Calculated properties

isolated Cr⁰–Rb⁰ atom pair, head-on impact, CM-frame energies, lowest electronic state obtained by scalar-relativistic ωB97M-V (remark: not checked against measurements) => distance of closest approach (at 1000 eV) 0.570 Å, distance of closest approach (at 3000 eV) 0.393 Å
bare (110) face of NiAl, F atom (bonded to 2 Al of the surface) of reacted ClF3 (split into Cl (on Al and Ni) and 3 × F (on Al)), adsorbate coverage of 1.08 per nm² by r²SCAN+rVV10 (remark: other products may be lower) => shortest bond length F-Al (to the surface) 1.84 Å, longest bond length F-Al (to the surface) 1.85 Å, height above the adsorbate-free surface's top heavy atom 1.8 Å